Computed values

[MACE-MPA-0 (machine-learned potential)] Ni₂Pd₂GeSi₃ (space group Pm, no. 6), under biaxial strain of -0.75% in the (001) plane: ΔE vs. the undeformed cell = 0.953 meV atom⁻¹, ⟨σ∥⟩ (tension positive) = -1.490 GPa
[MACE-MPA-0 (machine-learned potential)] iron selenide, freestanding sheet, uniaxial ε = +2% along the shortest lattice translation: ΔE vs. the undeformed cell = 1.028 meV atom⁻¹, uniaxial membrane stress (negative in compression) = 0.520 N/m
[DFT-PBEsol] chalcopyrite CuInSe2 (space group I-42d), +2.4% biaxial strain in the (100) plane: ΔE vs. the undeformed cell = 4.893 meV atom⁻¹, ⟨σ∥⟩ (tension positive) = 1.413 GPa
[PET-OMAD-S+D3(BJ) (machine-learned potential)] InTe (space group P63/mmc), -1.2% biaxial strain in the (0001) plane: ΔE vs. the undeformed cell = 1.811 meV atom⁻¹, ⟨σ∥⟩ (tension positive) = -0.759 GPa
[DFT-r2SCAN] Ru₂Pt₂GeSi₃ (space group Pm, no. 6), (001) in-plane biaxial strain of +3%, no out-of-plane cell relaxation: ΔE vs. the undeformed cell = 33.62 meV atom⁻¹, ⟨σ∥⟩ (tension positive) = 11.55 GPa
[PET-OMat-S (machine-learned potential)] wurtzite GaN (space group P63mc), +3% shear strain between [1-100] and [0001]: ΔE vs. the undeformed cell = 3.439 meV atom⁻¹, σ_shear = 3.008 GPa
[PET-OMAD-S (machine-learned potential)] A15 V3Ge (space group Pm-3n), +1% uniaxial strain along [111]: ΔE vs. the undeformed cell = 0.688 meV atom⁻¹, uniaxial stress σ (positive in tension) = 1.706 GPa
[DFT-PBE] ordered PbS₀.₅Se₀.₅ (space group R-3m, no. 166), under biaxial strain of +1.5% in the (0001) plane: ΔE vs. the undeformed cell = 3.035 meV atom⁻¹, ⟨σ∥⟩ (tension positive) = 1.093 GPa
[DFT-r2SCAN] BaSrTi2O6 (space group Cm), +1.5% biaxial strain in the (001) plane: ΔE vs. the undeformed cell = 2.178 meV atom⁻¹, ⟨σ∥⟩ (tension positive) = 2.125 GPa
[DFT-PBE] Sn3Si4Ge7 (space group R3m), +0.8% biaxial strain in the (0001) plane: ΔE vs. the undeformed cell = 1.242 meV atom⁻¹, ⟨σ∥⟩ (tension positive) = 1.064 GPa
[MACE-MPA-0 (machine-learned potential)] PdCo (space group P-6m2, no. 187), uniaxial strain ε = +1.5% along [0001]: ΔE vs. the undeformed cell = 2.567 meV atom⁻¹, uniaxial stress σ (positive in tension) = 4.046 GPa
[DFT-PBEsol] ZnMgGeO₄ (space group Imma, no. 74), uniaxial strain ε = +1% along [100]: ΔE vs. the undeformed cell = 0.699 meV atom⁻¹, uniaxial stress σ (positive in tension) = 2.240 GPa
[PET-MAD-S 1.6 (machine-learned potential)] TiSi₂O₆ (space group C2, no. 5), (001) in-plane biaxial strain of +1.5%, no out-of-plane cell relaxation: ΔE vs. the undeformed cell = 1.408 meV atom⁻¹, ⟨σ∥⟩ (tension positive) = 1.026 GPa
[DFT-PBEsol] Zn₆SeS₂Te₃ (space group P31m, no. 157), under biaxial strain of +0.8% in the (0001) plane: ΔE vs. the undeformed cell = 1.105 meV atom⁻¹, ⟨σ∥⟩ (tension positive) = 0.916 GPa
[r²SCAN+rVV10] SnGeSe2, sheet, +1.5% biaxial strain in its plane: ΔE vs. the undeformed cell = 2.780 meV atom⁻¹, average in-plane stress σ2D (+ tensile, − compressive) = 1.355 N/m
[PET-OMat-S+D3(BJ) (machine-learned potential)] ordered Sn₀.₂₅Si₀.₂₅Ge₀.₅ (space group Cm, no. 8), uniaxial strain ε = -1% along [100]: ΔE vs. the undeformed cell = 0.838 meV atom⁻¹, uniaxial stress σ (positive in tension) = -1.083 GPa
[DFT (LDA)] strontium magnesium tungstate (space group I4/m, no. 87), uniaxial strain ε = +0.5% along [001]: ΔE vs. the undeformed cell = 0.170 meV atom⁻¹, uniaxial stress σ (positive in tension) = 1.070 GPa
[DFT-PBEsol] Cd₂Mg₂SeTe₃ (space group Cm, no. 8), uniaxial strain ε = +0.8% along [001]: ΔE vs. the undeformed cell = 0.196 meV atom⁻¹, uniaxial stress σ (positive in tension) = 0.287 GPa
[PBEsol+D3] Ge3SiO8 (space group C2/m), -2.4% uniaxial strain along [100], other dimensions held: ΔE vs. the undeformed cell = 4.646 meV atom⁻¹, uniaxial stress σ (positive in tension) = -6.954 GPa
[DFT-r2SCAN] Ca₄RbAsO₃ (space group P-6m2, no. 187), uniaxial strain ε = +1.6% along [0001]: ΔE vs. the undeformed cell = 0.867 meV atom⁻¹, uniaxial stress σ (positive in tension) = 0.732 GPa
[MACE-MPA-0+D3(BJ) (machine-learned potential)] Al2NP (space group R3m), +3.38% shear strain between [0001] and [1-100]: ΔE vs. the undeformed cell = 2.695 meV atom⁻¹, σ_shear = 1.722 GPa
[PET-MAD-S 1.6 (machine-learned potential)] PbZr₂SiO₈ (space group I-4m2, no. 119), uniaxial strain ε = +0.8% along [001]: ΔE vs. the undeformed cell = 0.819 meV atom⁻¹, uniaxial stress σ (positive in tension) = 2.645 GPa
[MACE-MPA-0 (machine-learned potential)] GeSiCSn (space group P3m1, no. 156), uniaxial strain ε = +2.4% along [0001]: ΔE vs. the undeformed cell = 4.303 meV atom⁻¹, uniaxial stress σ (positive in tension) = 2.937 GPa
[MACE-MPA-0 (machine-learned potential)] BaPbHf2O6 (space group P4/mmm), +3.6% shear strain between [100] and [001]: ΔE vs. the undeformed cell = 4.724 meV atom⁻¹, σ_shear = 2.871 GPa